Calculated properties

PET-OMAD-S+D3(BJ) (machine-learned potential) gives LiLuC (space group F-43m, No. 216) a vL (polycrystal) of 5.430 km/s, a shear sound speed (polycrystalline) of 2.602 km/s and a Debye temperature (elastic) of 369.6 K.
HSE06 predicts that Mg4Sc3Ag (space group Im-3m) has a theoretical electronic band gap of 0.00 eV.
HISS gives Cu₄TiTe₂S₂ (space group Fmm2, No. 42) a directional harmonic mean hole mass ⟨1/mh*⟩⁻¹ of 0.684 m0, a VRH shear modulus G of 27.82 GPa, an E_VRH of 70.64 GPa, a maximum zone-centre vibrational frequency of the computational cell of 396.0 cm⁻¹, a mixing enthalpy with respect to I-42m Cu₄TiS₄ and I-42m Cu₄TiTe₄ of 36.77 meV atom⁻¹ and a ν_VRH of 0.270.
LDA+SOC predicts that CdI2-type PdTe₂ has a near-Fermi-level density of states (DOS, window half-width ≈ 0.2 eV) of 0.515 states/eV per atom and a mean Fermi speed of 5.855 10⁵ m/s.
vdW-DF2 predicts that Rb₂PdF₆ (space group P-3m1, No. 164) has a formation enthalpy of -2.40 eV atom⁻¹.
GW (G₀W₀@HSE06) predicts that NaInTiF₆ (space group P312, No. 149) has a theoretical electronic band gap of 6.44 eV.
LDA predicts that KAgSnF6 (space group P312) (remark: doubtful) has a directional harmonic mean hole mass ⟨1/mh*⟩⁻¹ of 8.762 m0.
LDA gives YPd₂AgGa₂ (space group P-3m1, No. 164) a theoretical electronic band gap of 0.00 eV.
r²SCAN predicts that Zn₂Ga₂Sn₂Sb₅P (space group C2, No. 5) (remark: without LO-TO splitting) has a highest phonon wavenumber at q = 0 (without LO–TO splitting) of 299 cm⁻¹.
PBEsol gives IrRhAgGa (space group F-43m) (remark: without LO-TO splitting) a highest phonon wavenumber at q = 0 (without LO–TO splitting) of 223 cm⁻¹.
MS-PBEl predicts that BaPt₄Mg (space group F-43m, No. 216) has a near-Fermi-level density of states (DOS, window half-width ≈ 0.2 eV) of 0.804 states/eV per atom.
HSE06 predicts that Mn₂Ge (space group P6₃/mmc, No. 194) has a near-Fermi-level density of states (DOS, window half-width ≈ 0.2 eV) of 0.613 states/eV per atom, a DOS spin polarization near EF of -52.81 % and a largest atomic spin magnetic moment of 4.261 μ_B.